DFT results

When B penetration into Ru(10-10) (1.4 B atoms/nm², from its most stable site up to 2.15 Å deep to that 2.15 to 4.3 Å deep) is calculated with rev-vdW-DF2 (remark: not checked against measurements; a host atom moved far off its site), the overall activation barrier E_a (not ZPE-corrected) is 2.55 eV, the ZPE(TS) − ZPE(IS) is 0.01 eV and the attempt frequency at 300 °C is 5.6e+12 s⁻¹. When the reaction GaMe3 → GaMe2* + Me* (dissociative adsorption) on uncovered (10-10) face of ZnO in the wurtzite structure (1.34 nm² cell) is calculated with RPBE//r2SCAN+rVV10 (remark: not checked against measurements), the E_ads before reaction (negative = bound) is -0.48 eV and the reaction energy with the separated reactants as the zero of energy, to the product is -0.46 eV. We ran r²SCAN on an O atom (bonded to 1 In and 2 Zn; to 2 In and 2 Zn without the defect; 1.67 Å from the defect) at interstitial H (charge +1; as a hydroxyl; nearest metals In at 2.5 Å, Ga at 2.5 Å, Zn at 2.9 Å, In at 2.9 Å and In at 3.1 Å) in amorphous oxide with a metal composition of In:Ga:Zn = 5:1:3 (remark: such values missed their lab check; a learned potential made the glass; includes a lasting rearrangement of the glass; the sign means little, as η is near 1) and found that its ¹⁷O quadrupolar coupling constant C_Q is 2.41 MHz and its EFG asymmetry parameter η is 0.91. We ran r2SCAN+rVV10 on the etch step (*O)2Si(OH)2 + H2O(g) → (*O)Si(OH)3 + *OH (H2O breaking the Si-O back bond, with a neighbouring group of the surface as the proton's relay; once the site has reacted with 1 H2O) on (10-10) face of α-quartz SiO2 carrying 7.6 vicinal silanol groups per nm² (1.31 nm² cell) and found that its E_HOMO − E_vac of the slab before reaction is -8.52 eV, its vacuum-aligned LUMO level of the starting slab is -2.19 eV and its outward dipole moment of the cell at the TS relative to the unreacted surface is 0.23 e Å.